DFT results

Formula, Space group, System, Functional, Remark, Result
PbMgSSe, "Pm, No. 6", pressurized to 2 GPa, rev-vdW-DF2, -, longest distance from Mg to its first shell of neighbours 3.147 Å; change in volume -4.316 %
FePt2Ni3, "P4/mmm, No. 123", -, DFT-PBEsol, -, net moment 0.86 μB/atom
baddeleyite TiO2, -, +3% biaxial (100) strain at constant perpendicular cell length, hybrid DFT (HSE06), doubtful: it includes the strain energy of another functional's geometry, energy relative to the unstrained cell 14.05 meV/atom
RuAs4, P21/c, -1% biaxial strain in the (100) plane, PET-MAD-S 1.6 (machine-learned potential), -, "energy relative to the unstrained cell 2.462 meV/atom; mean in-plane stress, positive in tension -2.121 GPa"